Q: What does PBEsol give for a thin (10-11)-oriented layer of SrO (≈15 Å thick, O → S substitution at the outermost O sites)?
A: The mean distance to the nearest neighbour is 2.470 Å, the height between the outermost atoms is 15.25 Å and the distance from a replaced site to the nearest atom of the rest of the film is 2.672 Å.

Q: What does MACE-MPA-0 (machine-learned potential) give for a neutral palladium self-interstitial in NaPdPS4 (space group No. 69) (28-atom cell, chemical potentials of the pure elements)?
A: The formation energy is 0.32 eV.

Q: What does HSE06 give for Ti3FeRh2 (space group No. 123) (remark: doubtful: it includes the strain energy of another functional's geometry)?
A: The formation energy is -0.60 eV/atom.

Q: What does r2SCAN give for Na2Li2ZrS3O (space group No. 8)?
A: The electron effective mass is 1.49 m_e.

Q: What does HSE06 give for a thin (11-20)-oriented layer of Y2PtTe (thickness t ≈ 10 Å (ordered-cell indices), Pd substitution at the outermost Pt sites)?
A: The work function is 3.35 eV.

Task: estimate the r²SCAN+SOC result for Mg substituting for Ag (4-fold site) in Sr2Ag3ZnAl4 (space group C222) (1 in 9).
Answer: density of states within about 0.4 eV of the Fermi level 0.435 states/eV per atom

Q: What does PBEsol give for a neutral arsenic self-interstitial in Sc3AsS2 (space group No. 71) (30-atom cell, chemical potentials of the pure elements)?
A: The formation energy is 3.93 eV.

Q: What does OFR2 give for tantalum substituting for zirconium (13-fold site) in Zr6CoIn2 (space group No. 189) (1 in every 18 substituted) (remark: doubtful: it includes the strain energy of another functional's geometry)?
A: The substitution energy is 0.92 eV.

Q: What does rMS-RPBEl give for a neutral vacant titanium site (next to 12 Fe and 4 Ti) in Ti3Fe8Al (space group No. 156) (supercell size: 36 atoms) (remark: doubtful)?
A: The density of states within about 0.4 eV of the Fermi level is 0.800 states/eV per atom, the spin polarisation near the Fermi level is -8.38 %, the net spin moment of the cell is 38.76 μB and the largest spin moment on one atom is 2.162 μB.

Q: What does HSE12s give for the (110) surface of TiIrPdCu (space group F-43m) (8.5 Å film)?
A: The density of states within about 0.2 eV of the Fermi level is 0.353 states/eV per atom.

Q: What does r²SCAN+D4 give for aluminum substituting for mercury (site 4 of 4) in Hg3Se2Te (space group No. 25) (1 in every 12 substituted) (remark: doubtful)?
A: The substitution energy is -1.09 eV.

Q: What does PBEsol give for iridium substituting for platinum (site 2 of 4) in Sc2NbPt9 (space group No. 123) (1 in every 18 substituted)?
A: The density of states within about 0.4 eV of the Fermi level is 0.443 states/eV per atom.

Task: estimate the EAM (force field) result for CoPd2Ni4 (space group No. 160) (remark: without LO-TO splitting).
Answer: highest zone-center phonon 298 cm-1

Task: estimate the r2SCAN result for the (100) facet of Ca3N2 (space group No. 12) (4.9 Å thin film).
Answer: ionization potential 2.55 eV

Q: What does PBEsol give for the (110) facet of PtNi4 (space group No. 87) (8.0 Å thin film)?
A: The work function is 4.52 eV.

Q: What does rev-vdW-DF2 give for the (11-20) facet of HfZrSbAs (space group No. 187) (9.7 Å thin film) (remark: doubtful: it includes the strain energy of another functional's geometry)?
A: The surface energy is 1.63 J/m2.